{"compound": "bond scission of adsorbed CHCHCHCHCHO that gives CHCHCHCCHO* and H* on copper (111)", "method": "harmonic transition-state theory on optB88-vdW//rev-vdW-DF2", "remark": "the same calculation in rev-vdW-DF2 missed its lab check on barriers", "log₁₀ of the forward rate constant kf (s⁻¹) at 200 °C": 2.5, "log₁₀ of the forward rate constant kf (s⁻¹) at 300 °C": 4.4, "log₁₀ of the forward rate constant kf (s⁻¹) at 400 °C": 5.7, "log10 of the backward rate constant in site⁻¹ s⁻¹ at 300 °C and unit coverages": 7.7}
{"compound": "bond scission in SiH3N(CH3)2* to give N(CH3)2* and SiH3* on the NiSi(111) slab terminated by Ni and Si and precovered with silicon at 2.6 atoms/nm²", "system": "slab area 1.16 × 10⁻¹⁴ cm² per cell", "method": "harmonic transition-state theory on optB88-vdW//rev-vdW-DF2", "remark": "the same calculation in rev-vdW-DF2 missed its lab check on clean surfaces' barriers; may be too fast, as any rise to the separated fragments isn't counted", "log₁₀ of the forward rate constant kf (s⁻¹) at 200 °C": 8.5, "log₁₀ of the forward rate constant kf (s⁻¹) at 300 °C": 9.2, "log₁₀ of the forward rate constant kf (s⁻¹) at 400 °C": 9.7, "base-10 logarithm of the reactive sticking coefficient at 300 °C": -1.2}
{"compound": "the reaction AlH2(CH3)* → AlH2* + CH3* on Al-terminated γ-TiAl(110)", "method": "harmonic transition-state theory on optB88-vdW//rev-vdW-DF2", "remark": "the same calculation in rev-vdW-DF2 missed its lab check on barriers", "log₁₀ of the forward rate constant kf (s⁻¹) at 200 °C": 2.7, "log₁₀ of the forward rate constant kf (s⁻¹) at 300 °C": 4.4, "log₁₀ of the forward rate constant kf (s⁻¹) at 400 °C": 5.5, "log10 of the backward rate constant in site⁻¹ s⁻¹ at 300 °C and unit coverages": 8.1, "base-10 logarithm of the reactive sticking coefficient at 300 °C": 0.0}
{"compound": "reaction MoO(PhEt)* → MoO* + PhEt* on Mo(111)", "system": "PhEt: ethylbenzene", "method": "harmonic transition-state theory on RPBE//rev-vdW-DF2", "log₁₀ of the forward rate constant kf (s⁻¹) at 200 °C": 4.8, "log₁₀ of the forward rate constant kf (s⁻¹) at 300 °C": 6.3, "log₁₀ of the forward rate constant kf (s⁻¹) at 400 °C": 7.3, "log10 of the backward rate constant in site⁻¹ s⁻¹ at 300 °C and unit coverages": 8.6}
{"compound": "reaction Ru(EtCp)(dmpd)* + O* → Ru(cyclo[C(CHCH3)CHCHCHCH])(dmpd)* + OH* on Ru(0001) precovered with 7.5 O per nm²", "system": "1.59 nm² cell, dmpd: 2,4-dimethylpentadienyl", "method": "harmonic transition-state theory on RPBE//rev-vdW-DF2", "remark": "the barrier may be too high, as the path starts above the reactants' lowest state; may be too fast, as any rise to the separated fragments isn't counted", "log10 of the forward rate coefficient in s⁻¹ per surface site at 200 °C, for unit coverages of the reactants": 6.1, "log10 of the forward rate coefficient in s⁻¹ per surface site at 300 °C, for unit coverages of the reactants": 7.5, "log10 of the forward rate coefficient in s⁻¹ per surface site at 400 °C, for unit coverages of the reactants": 8.5}
{"compound": "dissociation of adsorbed AlF into adsorbed Al and F on Rh(211)", "method": "harmonic transition-state theory on rev-vdW-DF2", "remark": "this method missed its lab check on barriers", "log₁₀ of the forward rate constant kf (s⁻¹) at 200 °C": -5.3, "log₁₀ of the forward rate constant kf (s⁻¹) at 300 °C": -2.2, "log₁₀ of the forward rate constant kf (s⁻¹) at 400 °C": 0.0, "log10 of the backward rate constant in site⁻¹ s⁻¹ at 300 °C and unit coverages": 8.9, "base-10 logarithm of the reactive sticking coefficient at 300 °C": 0.0}
{"compound": "the reaction CNH2* → CNH* + H* on Co/Si-terminated CoSi(100)", "method": "harmonic transition-state theory on optB88-vdW//rev-vdW-DF2", "remark": "the same calculation in rev-vdW-DF2 missed its lab check on barriers", "log₁₀ of the forward rate constant kf (s⁻¹) at 200 °C": 6.6, "log₁₀ of the forward rate constant kf (s⁻¹) at 300 °C": 7.7, "log₁₀ of the forward rate constant kf (s⁻¹) at 400 °C": 8.6, "log10 of the backward rate constant in site⁻¹ s⁻¹ at 300 °C and unit coverages": 3.2}
{"compound": "surface reaction CH2C(CH)O_ads → CH2CO_ads + CH_ads over Ni(111)", "method": "harmonic transition-state theory on rev-vdW-DF2", "remark": "this method missed its lab check on barriers", "log₁₀ of the forward rate constant kf (s⁻¹) at 200 °C": 8.0, "log₁₀ of the forward rate constant kf (s⁻¹) at 300 °C": 9.0, "log₁₀ of the forward rate constant kf (s⁻¹) at 400 °C": 9.7, "log10 of the backward rate constant in site⁻¹ s⁻¹ at 300 °C and unit coverages": 6.3}